DFT results

Q: What does r2SCAN+rVV10 give for Na adatom on freestanding pristine 1H-WSe<sub>2</sub> monolayer, biaxially stretched by 4% (where it lands) (remark: the spin state depends on the k-mesh)?
A: The Hirshfeld-partitioned spin magnetization on Na is 0.00 Bohr magnetons and the total spin moment of the cell is 1 Bohr magnetons.